{"compound": "c-Si", "system": "Ta interstitial, ground-state configuration in each charge state", "method": "HSE06", "thermodynamic transition level ε(0/-1) relative to the valence band maximum at a hydrostatic volumetric strain of -1.5% [eV]": 0.946, "thermodynamic transition level ε(0/-1) relative to the valence band maximum at a hydrostatic volumetric strain of +1.5% [eV]": 0.996, "charge transition level ε(0/-1) relative to the VBM at -2% biaxial strain in the (001) plane, most favorable defect orientation [eV]": 0.856, "(0/-1) charge transition level above the VBM at -1% strain under uniaxial stress along [110], most favorable defect orientation [eV]": 0.891, "(0/-1) charge transition level above the VBM at +1% strain under uniaxial stress along [110], most favorable defect orientation [eV]": 0.947}
{"compound": "monoclinic HfO2", "space_group": "P2_1/c", "system": "Au substitutional on Hf, ground-state configuration in each charge state", "method": "HSE06", "remark": "not checked against measurements", "thermodynamic transition level ε(+1/-1) relative to the valence band maximum at a hydrostatic volumetric strain of -1.5% [eV]": 1.429, "thermodynamic transition level ε(+1/-1) relative to the valence band maximum at a hydrostatic volumetric strain of +1.5% [eV]": 1.344, "CTL (+1/-1) referenced to the valence band edge, -2% in-plane biaxial strain on (001) [eV]": 1.709, "CTL (+1/-1) referenced to the valence band edge, +2% in-plane biaxial strain on (001) [eV]": 1.164, "thermodynamic transition level ε(+1/-1) relative to the valence band maximum, uniaxial stress along [100] giving -1% strain [eV]": 1.410, "thermodynamic transition level ε(+1/-1) relative to the valence band maximum, uniaxial stress along [100] giving +1% strain [eV]": 1.357}
{"compound": "zinc-blende SiC", "system": "O substitutional on C, ground-state configuration in each charge state", "method": "HSE06", "remark": "a charge isn't stable at this strain; not checked against measurements", "thermodynamic transition level ε(+1/0) relative to the valence band maximum at a hydrostatic volumetric strain of -1.5% [eV]": 2.356, "thermodynamic transition level ε(+1/0) relative to the valence band maximum at a hydrostatic volumetric strain of +1.5% [eV]": 2.289, "charge transition level ε(+1/0) relative to the VBM at -2% biaxial strain in the (001) plane, most favorable defect orientation [eV]": 2.272, "charge transition level ε(+1/0) relative to the VBM at +2% biaxial strain in the (001) plane, most favorable defect orientation [eV]": 2.096, "(+1/0) charge transition level above the VBM at -1% strain under uniaxial stress along [110], most favorable defect orientation [eV]": 2.235, "(+1/0) charge transition level above the VBM at +1% strain under uniaxial stress along [110], most favorable defect orientation [eV]": 2.229}
{"compound": "beta-Si3N4", "space_group": "P6_3/m", "system": "vanadium substitutional on Si, ground-state configuration in each charge state", "method": "HSE06", "remark": "the supercell may bias an open shell's anisotropy; not checked against measurements", "thermodynamic transition level ε(+1/0) relative to the valence band maximum at a hydrostatic volumetric strain of -1.5% [eV]": 1.194, "thermodynamic transition level ε(+1/0) relative to the valence band maximum at a hydrostatic volumetric strain of +1.5% [eV]": 1.099, "CTL (+1/0) referenced to the valence band edge, -2% in-plane biaxial strain on (001) [eV]": 1.202, "CTL (+1/0) referenced to the valence band edge, +2% in-plane biaxial strain on (001) [eV]": 1.080, "(+1/0) charge transition level above the VBM at -1% strain under uniaxial stress along [100], most favorable defect orientation [eV]": 1.148, "(+1/0) charge transition level above the VBM at +1% strain under uniaxial stress along [100], most favorable defect orientation [eV]": 1.136}
{"compound": "InGaZnO4 (indium gallium zinc oxide)", "space_group": "P2/m", "system": "complex of a Si substitutional on Ga and the In vacancy, ordered cation sublattice, most stable configuration taken separately for each charge state", "method": "HSE06", "remark": "the supercell may bias an open shell's anisotropy; not checked against measurements", "thermodynamic transition level ε(-1/-2) relative to the valence band maximum at a hydrostatic volumetric strain of -1.5% [eV]": 1.238, "thermodynamic transition level ε(-1/-2) relative to the valence band maximum at a hydrostatic volumetric strain of +1.5% [eV]": 1.274, "CTL (-1/-2) referenced to the valence band edge, -2% in-plane biaxial strain on (001) [eV]": 1.326, "CTL (-1/-2) referenced to the valence band edge, +2% in-plane biaxial strain on (001) [eV]": 1.165, "thermodynamic transition level ε(-1/-2) relative to the valence band maximum, uniaxial stress along [100] giving -1% strain [eV]": 1.275, "thermodynamic transition level ε(-1/-2) relative to the valence band maximum, uniaxial stress along [100] giving +1% strain [eV]": 1.233}
{"compound": "wurtzite AlN", "space_group": "P6_3mc", "system": "complex of a Ti substitutional on Al and a H interstitial, ground-state configuration in each charge state", "method": "HSE06", "remark": "not checked against measurements", "thermodynamic transition level ε(0/-1) relative to the valence band maximum at a hydrostatic volumetric strain of -1.5% [eV]": 4.199, "thermodynamic transition level ε(0/-1) relative to the valence band maximum at a hydrostatic volumetric strain of +1.5% [eV]": 4.082, "CTL (0/-1) referenced to the valence band edge, -2% in-plane biaxial strain on (001) [eV]": 4.457, "CTL (0/-1) referenced to the valence band edge, +2% in-plane biaxial strain on (001) [eV]": 3.804, "(0/-1) charge transition level above the VBM at -1% strain under uniaxial stress along [100], most favorable defect orientation [eV]": 4.211, "(0/-1) charge transition level above the VBM at +1% strain under uniaxial stress along [100], most favorable defect orientation [eV]": 4.082}
{"compound": "sapphire (Al2O3)", "system": "complex of a Ge substitutional on Al and the O vacancy, ground-state configuration in each charge state", "method": "HSE06", "remark": "the supercell may bias an open shell's anisotropy; not checked against measurements", "thermodynamic transition level ε(+1/0) relative to the valence band maximum at a hydrostatic volumetric strain of -1.5% [eV]": 5.838, "thermodynamic transition level ε(+1/0) relative to the valence band maximum at a hydrostatic volumetric strain of +1.5% [eV]": 5.641, "CTL (+1/0) referenced to the valence band edge, -2% in-plane biaxial strain on (001) [eV]": 5.797, "CTL (+1/0) referenced to the valence band edge, +2% in-plane biaxial strain on (001) [eV]": 5.365, "(+1/0) charge transition level above the VBM at -1% strain under uniaxial stress along [100], most favorable defect orientation [eV]": 5.766, "(+1/0) charge transition level above the VBM at +1% strain under uniaxial stress along [100], most favorable defect orientation [eV]": 5.700}
{"compound": "α-quartz SiO2", "space_group": "P3221", "system": "N on O's site next to interstitial F, in its lowest form at each charge", "method": "HSE06", "remark": "the supercell may bias an open shell's anisotropy; not checked against measurements", "thermodynamic transition level ε(+1/0) relative to the valence band maximum at a hydrostatic volumetric strain of -1.5% [eV]": 1.685, "thermodynamic transition level ε(+1/0) relative to the valence band maximum at a hydrostatic volumetric strain of +1.5% [eV]": 1.661, "CTL (+1/0) referenced to the valence band edge, -2% in-plane biaxial strain on (001) [eV]": 1.719, "CTL (+1/0) referenced to the valence band edge, +2% in-plane biaxial strain on (001) [eV]": 1.627, "(+1/0) charge transition level above the VBM at -1% strain under uniaxial stress along [100], most favorable defect orientation [eV]": 1.673, "(+1/0) charge transition level above the VBM at +1% strain under uniaxial stress along [100], most favorable defect orientation [eV]": 1.647}